Simulation summary

r2SCAN+D3(BJ) predicts that HfZr2VTe8 (#10) has a cell parameter a of 6.815 angstrom, a cell parameter along the b axis of 3.906 angstrom and a lattice constant c of 13.24 angstrom.